Calculated properties

Compound  Symmetry  System  Functional  Remark  Lowest principal value of the elastic dipole difference, saddle point minus orientation-averaged ground state (positive = expansive) [eV]  Intermediate principal value of the saddle-point elastic dipole tensor relative to the orientation-averaged ground state (positive = expansive) [eV]  Largest principal value of the saddle-point elastic dipole tensor relative to the orientationally averaged ground-state dipole tensor (positive for lattice expansion) [eV]
β-Si₃N₄  -  La diffusing interstitially, path: the lowest for long-range travel along one line, charge +3  hybrid DFT (HSE06)  not checked against measurements  -2.5  0.6  0.6
C  #227  Ni diffusing interstitially, path: the lowest for long-range travel, charge 0  DFT (r2SCAN)  this method missed its lab check  -19.8  -7.9  14.7
Cu  Fm-3m  Cu migration by the vacancy mechanism, path: a nearest-neighbour hop  DFT (r2SCAN)  the same calculation in PBEsol missed its lab check  -0.4  0.0  5.6
4H-SiC  -  Al diffusing interstitially, path: the lowest for long-range travel within one plane, charge +3  DFT (r2SCAN)  not checked against measurements  -6.5  0.4  12.1
m-HfO₂  -  C diffusing interstitially, path: the lowest for long-range travel within one plane, charge -2  hybrid DFT (HSE06)  a rival form or path lies close; not checked against measurements  -7.1  -4.7  11.1
face-centered cubic Ir  -  diffusion of Ir-site Cu via Ir vacancies, path: the lowest for long-range travel  DFT (PBEsol)  a rival form or path lies close; this method missed its lab check  -2.2  2.6  14.6
Nb  #229  Nb vacancy hopping, path: a nearest-neighbour hop  RPBE  an unconfirmed saddle; the same calculation in PBEsol missed its lab check  -5.6  2.8  2.8
wurtzite BeO  #186  F diffusing interstitially, path: the lowest for long-range travel within one plane, charge -1  hybrid DFT (HSE06)  a rival form or path lies close; not checked against measurements  -3.6  -2.1  13.2
MnP-type NiSi  -  diffusion of Ni-site Cr via Ni vacancies, path: the lowest for long-range travel along one line  DFT (PBEsol)  a rival form or path lies close; not checked against measurements  -5.2  1.0  16.8
zinc-blende Si₀.₅Ge₀.₅  -  N diffusing interstitially, an ordered alloy, path: the lowest for long-range travel, charge -1  DFT (r2SCAN)  not checked against measurements  -13.7  0.5  11.9
wurtzite AlN  -  diffusion of Al-site Sn via Al vacancies, path: the lowest for long-range travel within one plane, charge -2  hybrid DFT (HSE06)  a rival form or path lies close; not checked against measurements  -10.9  1.9  9.2
MgO  #225  H diffusing interstitially, path: the lowest for long-range travel, charge -1  DFT (PBEsol)  not checked against measurements  -6.8  3.9  12.5
hcp Ru  P63/mmc  H migration by the interstitial mechanism, path: the lowest for long-range travel along one line  RPBE  the same calculation in PBEsol missed its lab check  -0.8  3.3  3.3
alpha-Ti  #194  N diffusing interstitially, path: the lowest for long-range travel  RPBE  the same calculation in PBEsol missed its lab check  -3.3  -0.4  8.5
c-BN  -  Mg diffusing interstitially, path: the lowest for long-range travel, charge +2  hybrid DFT (HSE06)  not checked against measurements  -19.3  23.6  23.6
wurtzite GaN  P63mc  P migration by the vacancy mechanism, path: the lowest for long-range travel, on N's site, paired with a vacancy of N, charge +1  DFT (r2SCAN)  a rival form or path lies close; a doubtful electronic state; not checked against measurements  -3.6  -0.1  13.6
HfZrO4  Pc  Ta migration by the interstitial mechanism, an ordered alloy, path: the lowest for long-range travel along one line, charge +2  DFT (PBEsol)  a rival form or path lies close; the supercell may bias an open shell's anisotropy; not checked against measurements  -7.2  0.7  18.4
C-type Y₂O₃  -  Na diffusing interstitially, path: the lowest for long-range travel, charge +1  DFT (r2SCAN)  a rival form or path lies close; not checked against measurements  -3.2  6.3  7.2
CuAu-I ordered In₀.₅Ga₀.₅As  -  diffusion of As-site N via As vacancies, an ordered alloy, path: the lowest for long-range travel along one line, charge +1  DFT (r2SCAN)  a rival form or path lies close; not checked against measurements  -8.8  9.3  10.9
monoclinic ZrO₂  #14  diffusion of O-site N via O vacancies, path: the lowest for long-range travel along one line, charge -1  hybrid DFT (HSE06)  a rival form or path lies close; not checked against measurements  -6.0  -1.4  2.7
diamond cubic Si  Fd-3m  H migration by the interstitial mechanism, path: the lowest for long-range travel, charge +1  DFT (r2SCAN)  this method missed its lab check  -4.0  -3.6  -1.8
rutile GeO2  P42/mnm  N migration by the vacancy mechanism, path: the lowest for long-range travel, on O's site, paired with a vacancy of O, charge +1  DFT (r2SCAN)  a rival form or path lies close; not checked against measurements  -9.9  3.6  10.0
zircon-type HfSiO₄  -  N diffusing interstitially, path: the lowest for long-range travel along one line, charge -3  DFT (r2SCAN)  a rival form or path lies close; not checked against measurements  -11.5  -8.5  0.4
beta-Ga₂O₃  #12  Sb diffusing interstitially, path: the lowest for long-range travel along one line, charge +3  hybrid DFT (HSE06)  a rival form or path lies close; not checked against measurements  -3.0  11.8  20.1
zinc-blende GaAs  #216  diffusion of Ga-site Y via Ga vacancies, path: the lowest for long-range travel, charge -3  DFT (r2SCAN)  this method missed its lab check  -6.5  3.1  4.8
body-centered cubic Mo  -  diffusion of Mo-site Ti via Mo vacancies, path: the lowest for long-range travel  DFT (PBEsol)  a rival form or path lies close; this method missed its lab check  -4.3  3.0  3.0
Rh  #225  diffusion of Rh-site Re via Rh vacancies, path: the lowest for long-range travel  DFT (r2SCAN)  a rival form or path lies close; the same calculation in PBEsol missed its lab check  -1.0  3.8  13.7
zinc-blende GaP  F-43m  Mg migration by the interstitial mechanism, path: the lowest for long-range travel, charge +2  hybrid DFT (HSE06)  not checked against measurements  -2.6  3.7  3.7
rock-salt TiN  Fm-3m  S migration by the vacancy mechanism, path: the lowest for long-range travel, on N's site, paired with a vacancy of N  DFT (PBEsol)  a rival form or path lies close; not checked against measurements  -12.4  0.5  28.1
Ta  Im-3m  H migration by the interstitial mechanism, path: the lowest for long-range travel  DFT (PBEsol)  this method missed its lab check  -1.7  0.3  1.7
cubic ZnTe  -  H diffusing interstitially, path: the lowest for long-range travel, charge -1  DFT (r2SCAN)  a rival form or path lies close; not checked against measurements  -6.0  -5.9  9.1
bixbyite In2O3  Ia-3  Mg migration by the vacancy mechanism, path: the lowest for long-range travel, on In's site, paired with a vacancy of In, charge -4  hybrid DFT (HSE06)  the pair may not be bound; a rival form or path lies close; not checked against measurements  -2.9  1.6  13.2